DFT results

When Li2SbNbO6 (Amm2) is calculated with MACE-MPA-0 (machine-learned potential), the ΔE_f is -2.08 eV atom⁻¹.

When monoclinic AlBP2 (Cm) is calculated with r2SCAN meta-GGA, the density of states at the Fermi energy is 0.131 states/eV per atom.

When tetragonal Fe2CoPd (P4/mmm) is calculated with DFT (PBE), the DOS within ~0.2 eV of E_F is 0.665 states/eV per atom, the average Fermi velocity is 3.588 10⁵ m/s, the spin polarisation in the vicinity of the Fermi level is -58.95 % and the maximum local spin moment is 2.896 μB.

We ran r2SCAN meta-GGA on a (100)-oriented surface of orthorhombic HfPtGe2 (Pmn21) (d_slab = 7.7 Å) and found that its work function Φ is 4.45 eV.

We ran DFT-LDA on the (11-20) surface of Sn5C4Ge (R3m) (7.5 Å film) and found that its electron affinity (EA) is 4.26 eV.

When a (010)-oriented surface of orthorhombic Pb2ZrTiO6 (Amm2) (d_slab = 12.0 Å) is calculated with DFT-LDA (remark: doubtful: it includes the strain energy of another functional's geometry), the surface energy is 1.02 J/m^2.

When a thin film exposing the (001) face of TeO2 (approximately 9 Å thick, with Si on the outermost Te sites) is calculated with HSE06@PBE, the computed band gap is 4.93 eV.

We ran DFT (PBEsol) on cubic VCoSi (F-43m) and found that its Voigt–Reuss–Hill shear modulus is 112.9 GPa, its isotropic Young's modulus in the Voigt–Reuss–Hill (VRH) scheme is 287.1 GPa, its C11 is 349.4 GPa and its C12 is 139.6 GPa.

We ran SevenNet-l3i5 (machine-learned potential) on the neutral point defect Vac_F in rhombohedral KBe2BO3F2 (R32) (vs. pure elements, 36 atoms/cell) and found that its energy of formation is 5.48 eV.

We ran r2SCAN meta-GGA on a sheet of Hf2S3Se and found that its electron affinity (EA) is 4.98 eV.

We ran RPBE+D3 on a (10-10)-oriented surface of trigonal In3Al3P3Sb2As (P31m) (d_slab = 6.3 Å) (remark: doubtful: it includes the strain energy of another functional's geometry) and found that its surface energy is 0.50 J/m^2.

When a (110)-oriented surface of GaAs (d_slab = 4.0 Å) is calculated with PET-MAD-S 1.6+D3(BJ) (machine-learned potential), the surface energy is 0.68 J/m^2. Experimentally, it has a surface energy of 0.86 J/m² (zinc-blende, (110) face).

We ran DFT (PBEsol) on cubic Si3C5 (P-43m) and found that its volume per atom is 9.2 Å³ per atom.

We ran PET-OMat-S (machine-learned potential) on Hf2TiVO8 (P-1) and found that its S-wave velocity of the polycrystalline material is 3.810 km/s and its Debye temperature from elastic constants is 559.2 K.

We ran PBE+D3(BJ) on the (010) surface of AgCu2Sn (P21/m) (9.0 Å film) and found that its DOS within ~0.2 eV of E_F is 0.282 states/eV per atom.

When orthorhombic Fe3PtNi8 (Pmmm) is calculated with DFT (PBEsol), the ΔE_f is -0.10 eV atom⁻¹.